r2SCAN predicts that Cd6Se5Te in #8 has a unit-cell edge length a of 22.80 Å, a lattice parameter b of 4.394 Å, a unit-cell parameter c of 7.167 Å, a density of 5.535 g/cc, a mean distance to the closest neighbouring atom of 2.670 Å and an angle β between the conventional lattice vectors a and c of 90.03 deg.
PBE gives barium indium niobate (Ba2InNbO6) in #123 a unit-cell edge length a of 4.170 Å, a unit-cell parameter c of 8.519 Å, a density of 6.484 g/cc, a mean distance to the closest neighbouring atom of 2.198 Å, a minimum first-shell coordination distance d_min of In of 2.085 Å and a longest center-to-vertex distance in the In coordination polyhedron of 2.325 Å.